Simulation summary

Calculations on PbSi9 [I-4] (strained +3.6% in shear between [110] and [001]) with WC (remark: doubtful: the gap is so narrow that the bands may be inverted) yield an electron effective mass of 0.32 m₀. With LDA, we obtain for vacancy-ordered double perovskite PdCs2Cl6 an electron effective mass of 1.02 m₀. With revPBE, we obtain for alpha-quartz SiO2 [P3121] an electron effective mass of 0.51 m₀. As measured, SiO2 (amorphous) has an electron mass of 0.5 m_e (film, tunnelling effective mass, thermally grown thin oxide, Fowler-Nordheim tunnelling). With WC, we obtain for In2YN3 [Immm] an electron effective mass of 0.09 m₀. Calculations on HgMgSe2 [Pm] with PBEsol yield an electron effective mass of 0.07 m₀. With LDA, we obtain for Zn4CdSe5 [I-4m2] an electron effective mass of 0.08 m₀. Calculations on Cu2InAlO4 [C2/m] (+1% biaxial strain in the (001) plane) with PBEsol yield an electron effective mass of 0.51 m₀. With r2SCAN, we obtain for Mg5CdTe6 [C2] (uniaxially strained by -1% along [010]) an electron effective mass of 0.40 m₀.